DFT results

Ga-Zn-O in the amorphous phase (Ga:Zn at. ratio 2:1), O atom (bonded to 2 Ga and 1 Zn; 2.72 Å from the defect) at an O vacancy holding one H (charge -1; as H on metal; the missing O was bonded to 2 Ga and 2 Zn; nearest metals Ga at 1.8 Å, Zn at 2.1 Å, Zn at 2.1 Å, Ga at 2.4 Å and Ga at 3.3 Å)
functional: r2SCAN
remark: not checked against measurements; a learned potential made the glass; metals trap two of the electrons; includes a lasting rearrangement of the glass; without the cell's charged background, about 0.2 eV higher per unit of positive charge; with the core hole its sign may differ
initial-state O 1s core-level binding energy shift relative to the O average in the defect-free film: 0.37 eV
initial-state O 1s core-level binding energy shift relative to the same atom in the defect-free structure: -0.10 eV

In-Ga-O in the amorphous phase (In:Ga at. ratio 2:1), O atom (bonded to 3 In and 1 Ga; 3.12 Å from the defect) at interstitial H (charge +1; as a hydroxyl; nearest metals In at 2.5 Å, In at 2.6 Å, Ga at 2.6 Å, In at 3.0 Å and In at 3.3 Å)
functional: r2SCAN
remark: not checked against measurements; a learned potential made the glass; without the cell's charged background, about 0.2 eV higher per unit of positive charge; with the core hole its sign may differ
initial-state O 1s core-level binding energy shift relative to the O average in the defect-free film: 0.48 eV
initial-state O 1s core-level binding energy shift relative to the same atom in the defect-free structure: 0.00 eV

In-Zn-O in the amorphous phase (In:Zn at. ratio 2:1), O atom (bonded to 3 In and 1 Zn; 3.38 Å from the defect) at an O vacancy (charge +2; the missing O was bonded to 3 In; nearest metals In at 2.0 Å, In at 2.0 Å, In at 2.2 Å, In at 3.4 Å and In at 3.4 Å)
functional: r2SCAN
remark: not checked against measurements; a learned potential made the glass; without the cell's charged background, about 0.2 eV higher per unit of positive charge; with the core hole its sign may differ
initial-state O 1s core-level binding energy shift relative to the O average in the defect-free film: -0.16 eV
initial-state O 1s core-level binding energy shift relative to the same atom in the defect-free structure: -0.29 eV

In-Zn-O in the amorphous phase (In:Zn at. ratio 5:1), O atom (bonded to 3 In and 1 Zn; 2.89 Å from the defect) at an O vacancy with one H 3.7 Å away (charge -1; as H on metal; the missing O was bonded to 3 In; the metals nearest to the vacant site are In at 1.9 Å, In at 2.0 Å, In at 2.4 Å, In at 2.7 Å and Zn at 4.0 Å)
functional: r2SCAN
remark: not checked against measurements; a learned potential made the glass; the structure isn't a minimum in HSE06; it may ionize in a larger cell; metals trap two of the electrons, and in HSE06 such forms are almost never as stable as charge +1; without the cell's charged background, about 0.2 eV higher per unit of positive charge; with the core hole its sign may differ
initial-state O 1s core-level binding energy shift relative to the O average in the defect-free film: -0.36 eV
initial-state O 1s core-level binding energy shift relative to the same atom in the defect-free structure: -0.10 eV

amorphous In-Ga oxide (In:Ga = 1:2), O atom (bonded to 1 In and 2 Ga; 2.45 Å from the defect) at interstitial H (charge -1; as H on metal; nearest metals Ga at 1.6 Å, Ga at 2.0 Å, Ga at 2.9 Å, Ga at 3.0 Å and In at 3.1 Å)
functional: r2SCAN
remark: not checked against measurements; a learned potential made the glass; usually not the lowest form at this charge; without the cell's charged background, about 0.2 eV higher per unit of positive charge; with the core hole its sign may differ
initial-state O 1s core-level binding energy shift relative to the O average in the defect-free film: -0.14 eV
initial-state O 1s core-level binding energy shift relative to the same atom in the defect-free structure: -0.30 eV

amorphous oxide with a metal composition of In:Ga:Zn = 2:1:3, O atom (bonded to 1 In and 3 Zn; 3.06 Å from the defect) at interstitial H (charge -1; as a hydroxyl; nearest metals Zn at 2.2 Å, In at 2.4 Å, In at 2.6 Å, Zn at 2.7 Å and Zn at 2.8 Å)
functional: r2SCAN
remark: not checked against measurements; a learned potential made the glass; it may ionize in a larger cell; metals trap two of the electrons, and in HSE06 such forms are almost never as stable as charge +1; without the cell's charged background, about 0.2 eV higher per unit of positive charge; with the core hole its sign may differ
initial-state O 1s core-level binding energy shift relative to the O average in the defect-free film: 0.06 eV
initial-state O 1s core-level binding energy shift relative to the same atom in the defect-free structure: 0.10 eV

amorphous oxide with a metal composition of In:Ga:Zn = 2:3:1, O atom (bonded to 1 In and 2 Ga; 2.78 Å from the defect) at an O vacancy holding one H (charge +1; as H on metal; the missing O was bonded to 1 In and 2 Ga; nearest metals Ga at 1.8 Å, In at 2.2 Å, Ga at 2.5 Å, Ga at 3.4 Å and Ga at 3.8 Å)
functional: r2SCAN
remark: not checked against measurements; a learned potential made the glass; without the cell's charged background, about 0.2 eV higher per unit of positive charge; with the core hole its sign may differ
initial-state O 1s core-level binding energy shift relative to the O average in the defect-free film: -0.31 eV
initial-state O 1s core-level binding energy shift relative to the same atom in the defect-free structure: -0.05 eV

amorphous oxide with a metal composition of In:Ga:Zn = 3:1:2, O atom (bonded to 1 In and 2 Ga; 3.95 Å from the defect) at an O vacancy holding one H (charge -1; as H on metal; the missing O was bonded to 1 In and 2 Zn; nearest metals Zn at 1.8 Å, Zn at 2.0 Å, In at 2.1 Å, In at 3.3 Å and Ga at 3.4 Å)
functional: r2SCAN
remark: not checked against measurements; a learned potential made the glass; it may ionize in a larger cell; metals trap two of the electrons, and in HSE06 such forms are almost never as stable as charge +1; without the cell's charged background, about 0.2 eV higher per unit of positive charge; with the core hole its sign may differ
initial-state O 1s core-level binding energy shift relative to the O average in the defect-free film: -0.35 eV
initial-state O 1s core-level binding energy shift relative to the same atom in the defect-free structure: -0.51 eV

amorphous Ga-Zn oxide (Ga:Zn = 1:1), O atom (bonded to 1 Ga and 3 Zn; 3.92 Å from the defect) at an O vacancy (charge 0; the missing O was bonded to 1 Ga and 2 Zn; nearest metals Ga at 1.5 Å, Zn at 1.6 Å, Zn at 1.7 Å, Zn at 3.5 Å and Zn at 3.6 Å)
functional: r2SCAN
remark: not checked against measurements; a learned potential made the glass; with the core hole its sign may differ
initial-state O 1s core-level binding energy shift relative to the O average in the defect-free film: -0.66 eV
initial-state O 1s core-level binding energy shift relative to the same atom in the defect-free structure: -0.08 eV

a-InGaZnO₄ at a low density of 5.24 g/cm³, O atom (neighbours Ga at 1.84 Å (which has 4 O), Ga at 1.89 Å (4 O), Zn at 2.01 Å (5 O); 2.53 Å from the defect) at an O vacancy with one H 3.9 Å away (charge -1; as H on metal; the missing O was bonded to 2 In and 1 Ga; the metals nearest to the vacant site are In at 1.6 Å, In at 2.0 Å, In at 2.9 Å, In at 3.5 Å and Ga at 3.5 Å)
functional: r2SCAN
remark: not checked against measurements; a learned potential made the glass; metals trap two of the electrons, and in HSE06 such forms are almost never as stable as charge +1; without the cell's charged background, about 0.2 eV higher per unit of positive charge; with the core hole its sign may differ
initial-state O 1s core-level binding energy shift relative to the O average in the defect-free film: 0.06 eV
initial-state O 1s core-level binding energy shift relative to the same atom in the defect-free structure: -0.81 eV

amorphous Ga-Zn oxide (Ga:Zn = 1:2), O atom (of a hydroxyl; neighbours Ga at 1.96 Å (which has 6 O), Zn at 2.07 Å (4 O); H at 0.970 Å; 0.97 Å from the defect) at interstitial H (charge -1; as a hydroxyl; nearest metals Ga at 2.4 Å, Ga at 2.6 Å, Zn at 2.6 Å, Zn at 2.8 Å and Zn at 3.0 Å)
functional: r2SCAN
remark: not checked against measurements; a learned potential made the glass; metals trap two of the electrons, and in HSE06 such forms are almost never as stable as charge +1; without the cell's charged background, about 0.2 eV higher per unit of positive charge; with the core hole its sign may differ
initial-state O 1s core-level binding energy shift relative to the O average in the defect-free film: 0.53 eV
initial-state O 1s core-level binding energy shift relative to the same atom in the defect-free structure: 0.69 eV

In₂O₃ in the amorphous state, O atom (bonded to 3 In; 3.79 Å from the defect) at an O vacancy (charge 0; the missing O was bonded to 4 In; nearest metals In at 1.7 Å, In at 2.2 Å, In at 2.3 Å, In at 2.6 Å and In at 3.8 Å)
functional: r2SCAN
remark: not checked against measurements; a learned potential made the glass; it may ionize in a larger cell; includes a lasting rearrangement of the glass; with the core hole its sign may differ
initial-state O 1s core-level binding energy shift relative to the O average in the defect-free film: -0.09 eV
initial-state O 1s core-level binding energy shift relative to the same atom in the defect-free structure: -0.05 eV

amorphous oxide with a metal composition of In:Ga:Zn = 3:2:1, O atom (bonded to 1 In and 2 Zn; 3.22 Å from the defect) at interstitial H (charge -1; as H on metal; nearest metals Ga at 1.7 Å, Zn at 1.7 Å, Ga at 2.4 Å, In at 2.9 Å and In at 2.9 Å)
functional: r2SCAN
remark: not checked against measurements; a learned potential made the glass; usually not the lowest form at this charge; without the cell's charged background, about 0.2 eV higher per unit of positive charge; with the core hole its sign may differ
initial-state O 1s core-level binding energy shift relative to the O average in the defect-free film: -0.14 eV
initial-state O 1s core-level binding energy shift relative to the same atom in the defect-free structure: 0.15 eV

amorphous oxide with a metal composition of In:Ga:Zn = 4:1:1, O atom (bonded to 1 In, 1 Ga and 2 Zn; 3.59 Å from the defect) at interstitial H (charge -1; as a hydroxyl; nearest metals Zn at 2.4 Å, In at 2.7 Å, In at 3.1 Å, Ga at 3.1 Å and Ga at 3.2 Å)
functional: r2SCAN
remark: not checked against measurements; a learned potential made the glass; it may ionize in a larger cell; metals trap two of the electrons, and in HSE06 such forms are almost never as stable as charge +1; includes a lasting rearrangement of the glass; without the cell's charged background, about 0.2 eV higher per unit of positive charge; with the core hole its sign may differ
initial-state O 1s core-level binding energy shift relative to the O average in the defect-free film: 0.46 eV
initial-state O 1s core-level binding energy shift relative to the same atom in the defect-free structure: 0.19 eV

amorphous oxide with a metal composition of In:Ga:Zn = 5:1:6, O atom (bonded to 4 In; 3.85 Å from the defect) at an O vacancy holding one H (charge -1; as H on metal; the missing O was bonded to 2 In and 2 Zn; nearest metals Zn at 1.8 Å, In at 1.9 Å, In at 1.9 Å, Zn at 2.5 Å and Zn at 3.1 Å)
functional: r2SCAN
remark: not checked against measurements; a learned potential made the glass; the structure isn't a minimum in HSE06; metals trap two of the electrons, and in HSE06 such forms are almost never as stable as charge +1; without the cell's charged background, about 0.2 eV higher per unit of positive charge; with the core hole its sign may differ
initial-state O 1s core-level binding energy shift relative to the O average in the defect-free film: 0.83 eV
initial-state O 1s core-level binding energy shift relative to the same atom in the defect-free structure: 0.17 eV

amorphous Ga2O3, O atom (bonded to 3 Ga; 3.19 Å from the defect) at interstitial H (charge +1; as a hydroxyl; nearest metals Ga at 2.5 Å, Ga at 2.5 Å, Ga at 2.6 Å, Ga at 2.8 Å and Ga at 2.8 Å)
functional: r2SCAN
remark: not checked against measurements; a learned potential made the glass; without the cell's charged background, about 0.2 eV higher per unit of positive charge; with the core hole its sign may differ
initial-state O 1s core-level binding energy shift relative to the O average in the defect-free film: -0.15 eV
initial-state O 1s core-level binding energy shift relative to the same atom in the defect-free structure: 0.30 eV

amorphous oxide with a metal composition of In:Ga:Zn = 1:3:6, O atom (neighbours Zn at 1.87 Å (which has 4 O), Zn at 1.97 Å (4 O), Zn at 2.03 Å (4 O), In at 2.23 Å (5 O); 3.72 Å from the defect) at an O vacancy (charge +2; the missing O was bonded to 1 In and 3 Zn; nearest metals Zn at 2.0 Å, Zn at 2.0 Å, In at 2.4 Å, Zn at 2.5 Å and Zn at 2.9 Å)
functional: r2SCAN
remark: not checked against measurements; a learned potential made the glass; without the cell's charged background, about 0.2 eV higher per unit of positive charge; with the core hole its sign may differ
initial-state O 1s core-level binding energy shift relative to the O average in the defect-free film: 0.30 eV
initial-state O 1s core-level binding energy shift relative to the same atom in the defect-free structure: 0.78 eV

amorphous oxide with a metal composition of In:Ga:Zn = 5:1:3, O atom (bonded to 3 In; 3.47 Å from the defect) at an O vacancy holding one H (charge -1; as H on metal; the missing O was bonded to 3 In and 1 Zn; nearest metals In at 1.6 Å, In at 2.0 Å, Zn at 2.1 Å, In at 2.7 Å and In at 3.4 Å)
functional: r2SCAN
remark: not checked against measurements; a learned potential made the glass; it may ionize in a larger cell; metals trap two of the electrons, and in HSE06 such forms are almost never as stable as charge +1; without the cell's charged background, about 0.2 eV higher per unit of positive charge; with the core hole its sign may differ
initial-state O 1s core-level binding energy shift relative to the O average in the defect-free film: -0.22 eV
initial-state O 1s core-level binding energy shift relative to the same atom in the defect-free structure: 0.04 eV

amorphous oxide with a metal composition of In:Ga:Zn = 3:1:1, O atom (neighbours Ga at 1.84 Å (which has 4 O), Ga at 1.98 Å (5 O), In at 2.14 Å (6 O); 2.47 Å from the defect) at interstitial H (charge -1; as H on metal; nearest metals Ga at 1.8 Å, In at 1.9 Å, Zn at 3.0 Å, In at 3.4 Å and In at 3.4 Å)
functional: r2SCAN
remark: not checked against measurements; a learned potential made the glass; usually not the lowest form at this charge; without the cell's charged background, about 0.2 eV higher per unit of positive charge; with the core hole its sign may differ
initial-state O 1s core-level binding energy shift relative to the O average in the defect-free film: -0.21 eV
initial-state O 1s core-level binding energy shift relative to the same atom in the defect-free structure: -0.68 eV

amorphous oxide with a metal composition of In:Ga:Zn = 10:1:1, O atom (bonded to 3 In and 1 Zn; 3.37 Å from the defect) at an O vacancy (charge 0; the missing O was bonded to 3 In and 1 Zn; nearest metals In at 2.1 Å, In at 2.1 Å, Zn at 2.6 Å, In at 2.9 Å and Zn at 3.7 Å)
functional: r2SCAN
remark: not checked against measurements; a learned potential made the glass; with the core hole its sign may differ
initial-state O 1s core-level binding energy shift relative to the O average in the defect-free film: -0.05 eV
initial-state O 1s core-level binding energy shift relative to the same atom in the defect-free structure: -0.28 eV

In-Ga-O in the amorphous phase (In:Ga at. ratio 1:1), O atom (bonded to 3 In; 2.95 Å from the defect) at an O vacancy (charge 0; the missing O was bonded to 1 In and 2 Ga; nearest metals In at 1.3 Å, Ga at 1.6 Å, In at 3.5 Å, Ga at 3.5 Å and Ga at 3.5 Å)
functional: r2SCAN
remark: not checked against measurements; a learned potential made the glass; includes a lasting rearrangement of the glass; with the core hole its sign may differ
initial-state O 1s core-level binding energy shift relative to the O average in the defect-free film: -0.37 eV
initial-state O 1s core-level binding energy shift relative to the same atom in the defect-free structure: 0.02 eV

In-Zn-O in the amorphous phase (In:Zn at. ratio 1:2), O atom (bonded to 2 In and 1 Zn; 3.31 Å from the defect) at an O vacancy with one H 4.2 Å away (charge -1; as H on metal; the missing O was bonded to 2 In and 2 Zn; the metals nearest to the vacant site are In at 1.6 Å, Zn at 2.0 Å, Zn at 2.5 Å, In at 3.1 Å and Zn at 3.3 Å)
functional: r2SCAN
remark: not checked against measurements; a learned potential made the glass; it may ionize in a larger cell; metals trap two of the electrons, and in HSE06 such forms are almost never as stable as charge +1; without the cell's charged background, about 0.2 eV higher per unit of positive charge; with the core hole its sign may differ
initial-state O 1s core-level binding energy shift relative to the O average in the defect-free film: -0.37 eV
initial-state O 1s core-level binding energy shift relative to the same atom in the defect-free structure: -0.07 eV

Ga-Zn-O in the amorphous phase (Ga:Zn at. ratio 1:5), O atom (bonded to 4 Zn; 3.60 Å from the defect) at interstitial H (charge -1; as H on metal; nearest metals Zn at 1.6 Å, Ga at 1.7 Å, Ga at 3.1 Å, Zn at 3.2 Å and Zn at 3.4 Å)
functional: r2SCAN
remark: not checked against measurements; a learned potential made the glass; usually not the lowest form at this charge; without the cell's charged background, about 0.2 eV higher per unit of positive charge; with the core hole its sign may differ
initial-state O 1s core-level binding energy shift relative to the O average in the defect-free film: -0.39 eV
initial-state O 1s core-level binding energy shift relative to the same atom in the defect-free structure: 0.07 eV

amorphous In-Ga-Zn oxide (In:Ga:Zn = 1:2:1), O atom (bonded to 2 In and 2 Ga; 3.97 Å from the defect) at an O vacancy with one H 2.3 Å away (charge -1; as H on metal; the missing O was bonded to 1 In, 2 Ga and 1 Zn; the metals nearest to the vacant site are Ga at 1.6 Å, In at 1.7 Å, Ga at 2.5 Å, Zn at 2.6 Å and In at 3.7 Å)
functional: r2SCAN
remark: not checked against measurements; a learned potential made the glass; metals trap two of the electrons, and in HSE06 such forms are almost never as stable as charge +1; without the cell's charged background, about 0.2 eV higher per unit of positive charge; with the core hole its sign may differ
initial-state O 1s core-level binding energy shift relative to the O average in the defect-free film: -0.21 eV
initial-state O 1s core-level binding energy shift relative to the same atom in the defect-free structure: -0.17 eV